DFT results

With hybrid DFT (HSE06), we obtain for calcium orthogermanate (Ca$_2$GeO$_4$) [Fddd] an average electron effective mass of 0.42 m0.

With hybrid DFT (HSE06), we obtain for a (100)-oriented K$_2$TiF$_5$ surface [Immm] (9.9-Å-thick slab) a CBM depth below vacuum of 1.01 eV.

With DFT (PBEsol), we obtain for a neutral missing Sc atom (VSc) (next to 4 Pt and 12 Zn) in Sc$_3$Pt$_2$Zn$_9$ [C2/m] (relative to the pure elements, supercell of 28 atoms) a formation energy of 2.62 eV.

With PET-OMat-S (machine-learned potential), we obtain for Hf$_3$ZrIr$_4$Sb$_4$ [P$\bar{4}$2m] a formation energy per atom of -0.68 eV per atom.

With DFT (r2SCAN), we obtain for a (110)-oriented ordered CaS$_{0.8}$Se$_{0.2}$ surface [C2/m] (7.6-Å-thick slab) a CBM depth below vacuum of 2.15 eV.

Calculations on MgGeAs2 [I-42d] with BLYP+D3 yield a computed maximum gap around the Fermi energy of 0.666 eV and a computed occupied-unoccupied gap of 0.666 eV.

Calculations on CaCdI$_4$ [C2/m] with r2SCAN+D3(BJ) yield a formation energy per atom of -1.53 eV per atom.

With r2SCAN+SOC, we obtain for a neutral missing Y atom (VY) (site 2 of 2) in Y$_2$In$_3$Al$_3$N$_8$ [P$\bar{4}$] (simulation box of 32 atoms) a total magnetic moment per cell of 3 μ_B, a largest on-site spin moment of 0.498 μ_B and a maximum magnitude of the site-projected orbital moment of 0.001 μ_B.